Computed values

## rhombohedral BiSb3Se6 (space group R3m, no. 160)
vdW-DF-C09 results
calculated gap between filled and empty levels: 0.116 eV

## SnGe2Si5 (space group R3m), neutral Si interstitial, 32-atom cell
DFT (r2SCAN) results
calculated gap between filled and empty levels: 0.000 eV